Calculated properties

We ran r²SCAN with the gap of G₀W₀@r²SCAN, with independent particles on DyBi2O4Cl (space group P4/mmm) (gap: G0W0, wavelength: 193, period: 100, width: 30, height: 150) and found that its thin-film refractive index (n) at λ = 193 nm is 2.95 and its thin-film extinction coefficient (k) at λ = 193 nm is 1.04.

We ran r²SCAN with the gap of HSE06, with independent particles on tetragonal zircon BiO4V (space group I41/amd, tetragonal) (gap: HSE06, wavelength: 193, period: 100, width: 30, height: 150) and found that its thin-film refractive index (n) at λ = 193 nm is 2.77 and its thin-film extinction coefficient (k) at λ = 193 nm is 1.14.

We ran r²SCAN with the gap of HSE06, with independent particles on monoclinic AgNaS3Si (space group Cc, monoclinic) (gap: HSE06, wavelength: 193, period: 100, width: 30, height: 150) and found that its thin-film refractive index (n) at λ = 193 nm is 2.33 and its thin-film extinction coefficient (k) at λ = 193 nm is 1.14.

We ran r²SCAN with the gap of HSE06, with independent particles on monoclinic Ba4BrI3K8SSe11Y4 (space group P21/m, monoclinic) (gap: HSE06, wavelength: 193, period: 100, width: 30, height: 150) and found that its thin-film refractive index (n) at λ = 193 nm is 2.21 and its thin-film extinction coefficient (k) at λ = 193 nm is 1.17.